Simulation summary

Crystal & Space group & System & Method & Remark & Result \\
\hline
willemite-II silicon nitride & - & substitutional C on the N site (C_N), 1/16 substitution & PBEsol & - & net spin magnetic moment per cell 1 μB; max. atomic spin moment m_s 0.355 μB \\
trigonal ordered Cd0.5Zn0.5O & P3m1 & neutral Cd vacancy (V_Cd) (site 3 of 3), simulation box of 36 atoms & PW91 & doubtful: the moment doesn't fit the electron count, so bands are partly filled on this k-mesh & net spin magnetic moment per cell 1.746 μB; max. atomic spin moment m_s 0.330 μB \\
orthorhombic TaVO5 (tantalum vanadium oxide) & Pmm2 & substitutional N on the O site (N_O) (site 3 of 6), 10% N-doped & LDA & doubtful: the moment doesn't fit the electron count, so bands are partly filled on this k-mesh & net spin magnetic moment per cell 0.714 μB; max. atomic spin moment m_s 0.361 μB \\
B2 BeCo & - & substitutional Ga on the Be site (Ga_Be), 1/16 substitution & PBE & doubtful & net spin magnetic moment per cell 5.196 μB \\
W2Mo2Se7Te & P3m1 & neutral Mo vacancy (next to 6 Se), 36-atom cell & PBE+D3(BJ) & doubtful: the moment doesn't fit the electron count, so bands are partly filled on this k-mesh & net spin magnetic moment per cell 0.714 μB; max. atomic spin moment m_s 0.082 μB \\
tetragonal PZT 50/50 & P4mm & substitutional Bi on the Zr site (Bi_Zr), 1/4 substitution & PBEsol & - & net spin magnetic moment per cell 1 μB; max. atomic spin moment m_s 0.179 μB \\
orthorhombic zinc metasilicate & Imm2 & neutral Si vacancy (V_Si) (site 2 of 2), simulation box of 30 atoms & PBEsol & doubtful & net spin magnetic moment per cell 0.224 μB; max. atomic spin moment m_s 0.214 μB \\
TaRuSb & F-43m & neutral Ru-on-Sb antisite, 24-atom cell & HSE06 & - & net spin magnetic moment per cell 1 μB; max. atomic spin moment m_s 0.785 μB \\